Task: estimate the r2SCAN+rVV10 result for CsMo3Te6 (P-1) (spin-restricted).
Answer: enthalpy of formation -0.5 eV atom⁻¹